Relaxed structures from a DFT study of Ga on Al's site next to Li on Al's site in AlN (P63mc)

They can include metastable forms, forms that only their symmetry keeps from distorting, and reference structures, such as a clean host or a free molecule. Many lattices were held, and may come from another functional. Learned potentials proposed many of the starting structures, and made any amorphous part.

A supercell with the defect (78 Al, 1 Ga, 1 Li and 80 N atoms, charge -1, net moment 1 μB), relaxed in HSE06:
160
Lattice="-12.4285 0 0 6.2142 -5.3817 9.9579 -1.5536 13.4542 0" pbc="T T T"
Al -12.421 1.794 0
Al -9.321 1.791 0.005
Al -6.225 1.797 0.012
Al -10.874 4.486 0.003
Al -7.77 4.487 0.004
Al -4.666 4.489 0.001
Al -12.425 7.179 0.006
Al -9.324 7.178 0.008
Al -6.218 7.178 0.006
Al -3.106 7.177 0.003
Al -10.875 9.867 0.029
Al -7.773 9.864 0.008
Al -4.661 9.863 0.003
Al -1.55 9.864 0.005
Al -6.217 12.543 0.011
Al -3.106 12.549 0
Al -12.426 12.553 0.004
Al -9.323 12.554 0.006
N -10.88 -0.896 1.893
N -7.762 -0.896 1.896
N -4.66 -0.902 1.907
N -1.556 -0.897 1.898
N -9.321 1.79 1.904
N -6.216 1.796 1.907
N -3.104 1.795 1.898
N 0 1.793 1.898
N -10.874 4.479 1.901
N -7.768 4.483 1.902
N -4.661 4.486 1.9
N -1.554 4.482 1.896
N -9.322 7.168 1.895
N -6.216 7.175 1.905
N -3.107 7.175 1.901
N 0.002 7.166 1.893
N -10.876 9.866 1.92
N -7.766 9.868 1.896
N -4.662 9.865 1.898
N -1.559 9.87 1.892
Al -10.875 0.889 2.499
Al -7.768 0.889 2.502
Al -4.66 0.895 2.486
Al -1.552 0.896 2.489
Al -9.321 3.584 2.494
Al -6.215 3.589 2.494
Al -3.106 3.588 2.489
Al 0 3.587 2.49
Al -10.874 6.28 2.493
Al -7.773 6.28 2.501
Al -4.661 6.282 2.494
Al -1.55 6.28 2.495
Al -9.32 8.966 2.539
Al -6.22 8.973 2.5
Al -3.105 8.972 2.496
Al -0.006 8.965 2.534
Al -10.875 11.663 2.539
Al -7.774 11.655 2.499
Al -4.66 11.657 2.494
Al -1.55 11.658 2.491
N -6.208 -1.79 4.396
N -3.107 -1.789 4.393
N -0.009 -1.785 4.388
N -9.322 -1.67 4.381
N -7.751 0.918 4.397
N -4.657 0.896 4.388
N -1.558 0.9 4.39
N 1.536 0.918 4.395
N -9.321 3.582 4.393
N -6.206 3.588 4.391
N -3.112 3.581 4.388
N -0.006 3.588 4.39
N -7.757 6.251 4.396
N -4.66 6.279 4.391
N -1.57 6.251 4.388
N 1.555 6.264 4.388
N -9.219 8.906 4.381
N -0.11 8.904 4.372
N -6.197 8.973 4.395
N -3.132 8.974 4.389
Li -10.881 9.863 4.743
Al -7.782 -0.901 4.97
Al -4.664 -0.899 4.978
Al -1.552 -0.896 4.978
Al 1.565 -0.9 4.968
Al -9.322 1.784 4.975
Al -6.206 1.797 4.979
Al -3.11 1.791 4.978
Al -0.006 1.798 4.979
Al -7.764 4.474 4.98
Al -4.659 4.489 4.978
Al -1.56 4.478 4.979
Al 1.553 4.482 4.976
Al -9.318 7.185 4.967
Al -6.219 7.179 4.973
Al -3.102 7.181 4.971
Al -0.006 7.183 4.954
Al -7.782 9.854 4.969
Al -4.662 9.87 4.98
Al -1.546 9.858 4.955
N -6.193 -3.584 6.884
N -3.11 -3.582 6.883
N -0.051 -3.559 6.865
N -7.75 -0.878 6.885
N -4.658 -0.895 6.881
N -1.56 -0.888 6.882
N 1.54 -0.882 6.886
N -6.204 1.8 6.881
N -3.11 1.794 6.879
N -0.007 1.797 6.882
N 3.108 1.79 6.881
N -7.763 4.473 6.882
N -4.658 4.486 6.877
N -1.561 4.471 6.88
N 1.555 4.471 6.88
N -0.002 7.113 6.863
N -9.315 7.154 6.883
N -6.212 7.173 6.88
N -3.106 7.176 6.878
N 3.148 -3.564 7.101
Al -6.211 -1.793 7.466
Al -3.108 -1.792 7.47
Al -0.008 -1.782 7.467
Al 3.111 -1.719 7.457
Al -7.758 0.909 7.466
Al -4.659 0.896 7.47
Al -1.558 0.901 7.471
Al 1.547 0.907 7.467
Al -6.207 3.589 7.474
Al -3.113 3.585 7.474
Al -0.003 3.587 7.471
Al 3.109 3.582 7.468
Al -7.761 6.266 7.465
Al -4.659 6.277 7.469
Al -1.563 6.262 7.465
Al 1.559 6.264 7.466
Al -9.257 8.934 7.456
Ga -0.047 8.94 7.452
Al -6.205 8.969 7.467
Al -3.121 8.97 7.467
N -4.657 -4.487 9.368
N -1.555 -4.486 9.369
N 1.549 -4.489 9.421
N 4.668 -4.49 9.366
N -6.212 -1.794 9.369
N -3.107 -1.795 9.372
N -0.003 -1.793 9.371
N 3.107 -1.784 9.368
N -4.66 0.895 9.367
N -1.555 0.898 9.37
N 1.551 0.902 9.371
N 4.662 0.902 9.367
N -6.21 3.589 9.37
N -3.111 3.587 9.37
N -0.002 3.588 9.369
N 3.107 3.587 9.367
N -7.765 6.276 9.364
N -4.659 6.275 9.367
N -1.556 6.276 9.365
N 1.553 6.275 9.368
Al 3.114 -3.585 9.954
Al 4.667 -0.891 9.957
